DFT results

monoclinic Pb2HgSnTe4 (#10) | r2SCAN meta-GGA | mass density: 7.941 g/cc | ⟨dNN⟩: 3.154 Å | lattice constant a: 7.809 Å | cell length b: 4.507 Å | cell parameter along the c axis: 7.865 Å | β angle of the conventional unit cell: 110.0 °
tetragonal Au4TeO5 (#107) | r2SCAN meta-GGA | mass density: 10.63 g/cc | ⟨dNN⟩: 2.002 Å | lattice constant a: 7.014 Å | cell parameter along the c axis: 6.324 Å | ⟨dNN⟩ (Au site, 6-fold coordination): 2.570 Å